Computed values

compound & symmetry & system & method & remark & result & measured \\
\hline
RbNa2As & Fm-3m & - & r²SCANh & - & average volume per atom 26.0 Å³/atom & - \\
Cd1 Mg2 O4 Zn1 & P4mm & biaxially strained by -4.5% in the (001) plane & revTPSS & - & calculated energy band gap 0.29 eV & - \\
ordered W₀.₆₂₅Mo₀.₃₇₅ & Im3̄m & lattice parameters set to Ta₅Mo₃ values & r²SCAN-L & - & DOS near EF (about ±0.2 eV) 0.495 states/eV per atom & - \\
ScCu2GaO4 & P-3m1 & - & PET-OMat-S (machine-learned potential) & - & stiffness matrix element C44 18.29 GPa; polycrystalline Poisson's ratio ν (Hill average) 0.360; longitudinal wave speed cL in a polycrystal 6.162 km/s; isotropic aggregate VS 2.881 km/s; θD from elastic constants 418.8 K & - \\
Ga2 Pt1 Zr1 & Cmcm & - & PBEsol & - & compression modulus 158 GPa & - \\
As2 O1 S1 Se1 & P1 & under biaxial strain of -2.4% in the (010) plane, other dimensions fixed & r²SCAN+D3(BJ) & - & nearest-neighbor distance averaged over all atoms 2.113 Å; shortest As nearest-neighbour distance 1.790 Å; largest As–ligand distance in the first coordination shell 2.515 Å & - \\
Ge1 Mg2 O6 Si1 & C2/m & - & PBEsol & - & static relative permittivity 17.0 & - \\
TiWVC3 & P3m1 & - & PBEsol & - & average volume per atom 9.6 Å³/atom & - \\
F1 K3 O4 & I4/mmm & - & SevenNet-0 (machine-learned potential) & - & lowest q = 0 optical phonon frequency ν_opt (minus sign if imaginary) 27.56 cm-1 & - \\
Ruddlesden–Popper Sr3Ti2O7 & I4/mmm & -1.6% biaxial strain in the (001) plane & LDA & - & calculated min. direct gap 2.155 eV & - \\
anti-CdI2-type tantalum hemicarbide & - & - & BEEF-vdW & without LO-TO splitting & top zone-centre optical mode 644 cm-1 & - \\
ilmenite-type ZnTiO3 & R-3 & +1.2% biaxial strain in the (0001) plane & SG4 & - & energy relative to the unstrained structure 3.436 meV/atom; half-trace of the in-plane stress tensor (compression negative) 4.697 GPa & - \\
AgMnO2 & P2/c & on the lattice of NaMnO2 & PBEsol & - & maximum zone-centre phonon frequency ω_max of the modelled cell 616.4 cm-1; largest local magnetic moment (spin contribution) 3.098 Bohr magnetons & - \\
Cu4 Ni1 Sn1 & F4̄3m & - & PET-OMat-S (machine-learned potential) & - & average volume per atom 13.5 Å³/atom & - \\
N6 Ti1 W5 & P3m1 & - & r2SCAN & - & calculated energy band gap 0.00 eV & - \\
Ca3SnSe4 & P4/mmm & at 1 GPa & r²SCAN+D3(BJ) & - & average volume per atom 25.7 Å³/atom & - \\
Mo1 Ta2 Ti1 & Fm3̄m & - & PET-OMat-S (machine-learned potential) & without LO-TO splitting & top zone-centre optical mode 223 cm-1 & - \\
Cd1 Mg2 Te6 Zn3 & P3m1 & biaxially strained by +0.8% in the (0001) plane & PET-OMat-S (machine-learned potential) & - & energy relative to the unstrained structure 0.926 meV/atom; half-trace of the in-plane stress tensor (compression negative) 0.570 GPa & - \\
Sb4Se4TeS & P2/m & -1.5% biaxial strain in the (001) plane & vdW-DF2 & - & energy relative to the unstrained structure 3.261 meV/atom; half-trace of the in-plane stress tensor (compression negative) -1.091 GPa & - \\
C2 Ta1 Ti1 & Pmmn & - & SG4 & - & DOS near EF (about ±0.2 eV) 0.279 states/eV per atom & - \\
Ca4 Pb1 Sn1 Te6 & C2/m & - & r²SCAN+rVV10 & doubtful: it includes the strain energy of another functional's geometry & ΔEf -1.39 eV per atom & - \\
Sb3 Se1 Te2 Y6 & C2/m & - & AM05 & doubtful: it includes the strain energy of another functional's geometry & ΔEf -1.35 eV per atom & - \\
Ta1 Ti1 W4 & Cmmm & - & TM & - & DOS near EF (about ±0.2 eV) 0.702 states/eV per atom & - \\
Hg3STe2 & Imm2 & on the lattice of Cd3STe2 & r2SCAN & - & lowest q = 0 optical phonon frequency ν_opt (minus sign if imaginary) 15.94 cm-1 & - \\
Co2 Fe1 & C2/c & - & PBEsol & - & average volume per atom 10.7 Å³/atom & - \\
Cu1 Ni1 Sb2 Sr2 & P6̄m2 & - & r2SCAN & - & ρ_calc 5.816 g/cm3; nearest-neighbor distance averaged over all atoms 2.831 Å; cell parameter a 4.404 Å; c 9.197 Å; avg. NN distance at the Sb site (3 neighbors) 2.543 Å & - \\
zinc tungstate & P2/c & under uniaxial strain of +2% in the [010] direction & AM05 & - & calculated min. direct gap 2.803 eV & - \\
Ni2B & P63/mmc & - & AM05 & - & ΔEf -0.18 eV per atom & Ni2B (tetragonal, I4/mcm): formation enthalpy -63.8 kJ/mol (298 K) \\
Ca4AsSbO & I4mm & - & PBEsol+D3 & - & θD from elastic constants 367.6 K & - \\
Cd1 Ir2 Sn2 & P3̄m1 & biaxially strained by +2% in the (0001) plane & HSE06 & - & lowest q = 0 optical phonon frequency ν_opt (minus sign if imaginary) 68.49 cm-1 & - \\
tungsten digermanide & I4/mmm & biaxially strained by +1% in the (001) plane & HSE06 & - & calculated energy band gap 0.00 eV & - \\
CdSnS2 & P4/mmm & - & LAK & - & DOS near EF (about ±0.2 eV) 0.135 states/eV per atom & - \\